Simulation summary

Formula, Symmetry, Case, Functional, Remark, Result
alpha-quartz silicon dioxide, -, "zirconium at the silicon position paired with zirconium at the silicon position, in its lowest form at each charge", r2SCAN, the pair may not be bound; not checked against measurements, "relaxation volume ΔV_rel of the 0 charge state 39.8 Å³; biaxial strain coefficient of the formation energy, (001) plane, tensile strain positive, charge state q = 0 -177 meV/%; strain sensitivity of the defect formation energy under [100] uniaxial tensile stress, signed minimum over orientations (q = 0) -115 meV/%; strain derivative of the defect formation energy for uniaxial stress along [100] (tensile strain positive), charge state 0, maximum over defect orientations -41 meV/%"
zinc-blende indium(III) phosphide, No. 216, "technetium at the indium position, in its lowest form at each charge", HSE06, -, "relaxation volume at charge +2, Fermi level at the top of the valence band -7.6 Å³; relaxation volume at charge +2, Fermi level at the bottom of the conduction band 20.8 Å³; dE_f/dε_∥ ((001) biaxial strain, tension positive, charge state +2, E_F = E_VBM) 30 meV/%; first derivative of the defect formation energy with respect to tensile strain, [110] uniaxial stress, q = +2, Fermi level pinned at the top of the valence band 15 meV/%"
quartz-type germania, -, "yttrium at the germanium position paired with hydrogen in an interstitial position, in its lowest form at each charge", DD-r²SCAN, not checked against measurements, "relaxation volume ΔV_rel of the 0 charge state 21.5 Å³; biaxial strain coefficient of the formation energy, (001) plane, tensile strain positive, charge state q = 0 -82 meV/%; strain sensitivity of the defect formation energy under [100] uniaxial tensile stress, signed minimum over orientations (q = 0) -70 meV/%; strain derivative of the defect formation energy for uniaxial stress along [100] (tensile strain positive), charge state 0, maximum over defect orientations 32 meV/%"
cubic aluminum arsenide, -, "nickel at the aluminum position, in its lowest form at each charge", r2SCAN, not checked against measurements, "relaxation volume at charge -2, Fermi level at the top of the valence band -3.4 Å³; relaxation volume at charge -2, Fermi level at the bottom of the conduction band 2.9 Å³; dE_f/dε_∥ ((001) biaxial strain, tension positive, charge state -2, E_F = E_VBM) 17 meV/%; rate of change of the formation energy with uniaxial-stress tensile strain along [110], q = -2, Fermi energy at the valence band edge, lowest value over orientations -3 meV/%; max ∂E_form/∂ε for [110] uniaxial stress, tension positive, maximum taken over orientations, charge state q = -2, ε_F = VBM 20 meV/%"
monoclinic HfO2, P21/c, "C on O's site next to In on Hf's site, in its lowest form at each charge", HSE06, the pair may not be bound; not checked against measurements, "relaxation volume at charge -3, Fermi level at the top of the valence band 14.5 Å³; relaxation volume at charge -3, Fermi level at the bottom of the conduction band 14.4 Å³; dE_f/dε_∥ ((001) biaxial strain, tension positive, charge state -3, E_F = E_VBM) -278 meV/%; first derivative of the defect formation energy with respect to tensile strain, [100] uniaxial stress, q = -3, Fermi level pinned at the top of the valence band -208 meV/%"
elemental silver (Ag), No. 225, tellurium on a silver site at a coherent twin boundary (CTB) on (111), r²SCAN (VASP), -, relaxation volume far from the fault 6.5 Å³
cuprite copper(I) oxide, -, "phosphorus in an interstitial position, in the lowest form on its migration path", DD-r²SCAN, a rival form or path lies close; not checked against measurements, "relaxation volume at charge +1, Fermi level at the top of the valence band 13.9 Å³; relaxation volume at charge +1, Fermi level at the bottom of the conduction band 17.2 Å³"
sinoite (disilicon dinitride oxide), -, "boron at the silicon position paired with an oxygen vacancy, in its lowest form at each charge", HSE06, not checked against measurements, "relaxation volume at charge +1, Fermi level at the top of the valence band -3.5 Å³; relaxation volume at charge +1, Fermi level at the bottom of the conduction band 5.8 Å³; dE_f/dε_∥ ((001) biaxial strain, tension positive, charge state +1, E_F = E_VBM) 17 meV/%; first derivative of the defect formation energy with respect to tensile strain, [100] uniaxial stress, q = +1, Fermi level pinned at the top of the valence band 16 meV/%"